Calculated properties

crystal  space group  theory  remark  result
Bi4Rh  P4/nbm, no. 125  PBEsol  without LO-TO splitting  maximum zone-center phonon frequency (no LO-TO splitting) 136 1/cm
ScCa2SbO6  Fm-3m, no. 225  HSE06+BSE  -  index of refraction n at a wavelength of 589 nm accounting for electron-hole attraction 2.059